Calculations on B$_2$NP (P$\bar{4}$m2) (under biaxial strain of +1.5% in the (110) plane) with PET-OMat-S (machine-learned potential) yield a strain energy per atom of 6.045 meV atom⁻¹ and an average in-plane stress (tensile positive) of 7.389 GPa. Calculations on WMoNiAl (F$\bar{4}$3m) (constrained to the TaMoNiAl lattice) with GGA-PBEsol (remark: without LO-TO splitting) yield a highest Γ-point phonon frequency of 297 cm-1. With HISS, we obtain for InB$_3$P$_2$Sb$_2$ (P3m1) (remark: doubtful) a computed VBM–CBM gap of 0.22 eV. Calculations on Ti$_2$SiGe (P2/m) with PET-OMAD-S (machine-learned potential) (remark: without LO-TO splitting) yield a highest Γ-point phonon frequency of 358 cm-1. With HSE06, we obtain for NiGe (P2$_1$3) (constrained to the RhGe lattice) a computed VBM–CBM gap of 0.00 eV. With WC, we obtain for ZnPbF6 (R-3) a computed direct gap E$_g$,dir of 2.163 eV. Calculations on SrZrO3 (P21/m) with r2SCAN+D3(BJ)-ATM yield a heat of formation of -3.47 eV atom⁻¹. As measured, SrZrO3 (Pnma) has a formation enthalpy of -1767.3 kJ/mol (298 K). Calculations on Mg$_2$ScPd$_2$ (C2/m) with PET-OMAD-S (machine-learned potential) (remark: without LO-TO splitting) yield a highest Γ-point phonon frequency of 279 cm-1. With r²SCAN, we obtain for Cu$_2$TiSe$_3$ (C2/m) a lowest q = 0 optical phonon frequency ν$_{opt}$ (minus sign if imaginary) of 48.70 cm-1, an average κ$_L$ at 300 K of 2.322 W/m-K and a mean κ$_{lat}$ of the monoisotopic crystal at T = 300 K of 2.332 W/m-K. With HSE06, we obtain for hcp Ru (-1% uniaxial strain parallel to [1$\bar{1}$00]) a computed VBM–CBM gap of 0.00 eV. Measurements on unstrained Ru (hexagonal, P63/mmc) find a band gap of 0 eV (a metal, no gap). Calculations on Sr$_4$MgO$_5$ (I4/mmm) with GGA-PBEsol yield a computed direct gap E$_g$,dir of 3.150 eV. Calculations on SrW$_2$Si$_2$C (P4/mmm) with r²SCAN yield an out-of-plane (c-axis) ρλ product of 38.08 10⁻¹⁶ Ω m².